Simulation summary

| Crystal | Space group | Case | Theory | Remark | Result |
|---|---|---|---|---|---|
| hexagonal Sc₃Pt₂Ag₃ | P6̄2m, hexagonal | - | r2SCAN+rVV10 | - | average DOS within approximately ±0.4 eV of the Fermi level 0.562 states/eV per atom |
| chalcopyrite CuInS₂ | I4̄2d, tetragonal | indium-site iron (Fe_In), 1 in 8 | SOGGA11 | doubtful: the moment doesn't fit the electron count, so bands are partly filled on this k-mesh | total spin moment m_s of the cell 4.858 μ_B; max. atomic spin moment m_s 3.381 μ_B |
| D03 Fe3Ga | Fm-3m | Co substituting for Fe (next to 8 Fe), 1 in 24 | DFT-PBEsol | - | substitutional energy 0.18 eV |
| tetragonal TiCuAl₄ | I4/mmm, tetragonal | titanium-site tungsten (W_Ti), 1 in 4 | DFT-PBEsol | - | average DOS within approximately ±0.4 eV of the Fermi level 0.608 states/eV per atom |